Calculated properties

According to HSE, Au vacancy in Au2O3 in Fdd2 (remark: further charges may be stable) has an E(1+/0) - E_VBM of 0.80 eV, an E_CBM - E(1+/0) of 1.71 eV, an E(0/1−) - E_VBM of 1.34 eV, an E_CBM - E(0/1−) of 1.17 eV, an E(1−/2−) - E_VBM of 1.95 eV and an E_CBM - E(1−/2−) of 0.56 eV.

According to r2SCAN+rVV10, MnNiSe₄ in P2/m has a single-layer work function Φ of 5.23 eV, a layer thickness d (between outermost atomic centres) of 2.75 Å, a single-layer strain on separation from the parent crystal of -0.6 %, an interlayer spacing in the crystal of 5.71 Å and a closest atomic contact between neighboring layers of 3.57 Å.

At the r2SCAN with HSE06 band edges level, Sn_Sb in sarabauite (CaO₁₀S₆Sb₁₀) (8f (0.23, 0.41, 0.13), growth conditions giving the lowest defect formation energy) (remark: further charges may be stable; The perfect crystal gains by a distortion that a defect or a carrier set off in another calculation, so it is probably unstable at 0 K, and these numbers are for the undistorted form) shows a midgap formation energy of 0.60 eV.

According to r²SCAN, the (21̄1̄1) face of OSc₆ in P3̄1m (3 Sc termination above O) has a vacuum work function of 3.3 eV.

At the HSE level, Cl₇ITi₃ in Cm shows a calculated bandgap in the monolayer limit of 1.26 eV.

According to r2SCAN with HSE06 band edges, V_O in beta-Mg₂O₇P₂ in C2/m (2c site (0, 0, 0.5), most favorable growth conditions for this defect) (remark: further charges may be stable) has a midgap formation energy of 0.69 eV.

At the HSE level, the (1 1 0) face of CsO₂Sb in C2/c (Cs termination above O, from the bulk band edges) shows an ionization energy of 3.6 eV.

At the r²SCAN level, the (001) surface of TiGe2 in Cmcm (ending in TiGe2 over TiGe2) shows a direction-averaged surface stress (tensile positive) of 2.5 N/m.

According to DD-RSH-CAM, V_Ag in AgAlCd₂S₄ in I4̄2m (remark: further charges may be stable) has an E(1+/1−) - E_VBM of 0.69 eV and an E_CBM - E(1+/1−) of 2.45 eV.

At the r²SCAN level, the (1 0 0) face of Al₈Fe₂La in Pbam (Al termination above 2 Al) shows a m_loc of the uppermost Fe sites of 2.13 μB.

According to r2SCAN with HSE06 band edges, Zn_Mg in Mg₂S₃Zn in Cc (under growth conditions most conducive to the defect, on the 4a site at (0.0, 0.25, 0.5)) has a midgap formation energy of -0.01 eV.

At the r²SCAN level, SrNb8O14 in Pbam shows a nearest-neighbour Nb–O distance of 1.94 Å and a nearest-neighbour Sr–O distance of 2.69 Å.

According to r²SCAN, the (101̄2) face of AgPbPr in P6₃mc (half a layer of Ag termination above Pb and 2 Pr and, on the other side, half a layer of Ag termination above Pb) has an average surface energy of 0.96 J/m^2 and an azimuthally averaged mean surface stress (tensile > 0) of 0.7 N/m.

At the HSE level, a vacancy of Hf next to interstitial H in monoclinic HfO2 in P21/c (remark: the host may rearrange around v_Hf–H_i(+1); v_Hf(+1) can rearrange into a lower defect; the host may rearrange around v_Hf(+1); a lower state of v_Hf(+1) may be missing) shows a binding energy Eb for Fermi level at the host's own trapped hole's level (energy cost of separating the pair) of 0.20 eV.

According to r2SCAN+rVV10, MoSTe in R3m has a calculated bandgap in the monolayer limit of 1.09 eV and a calculated smallest direct gap of the isolated layer of 1.50 eV.

At the r2SCAN with HSE06 band edges level, N_S in AgBHg₂S₄ in Pmn2₁ (under growth conditions most conducive to the defect, on the 2a site at (0, 0.08, 0.61)) shows a midgap formation energy of 3.70 eV.